Q: What does the Bethe-Salpeter equation for an X-ray absorption spectrum (on r2SCAN's bands) give for NF3 [I-43d] (element: F)?
A: The BSE absorption cross-section at the first F K-edge peak is 4.79 Mb.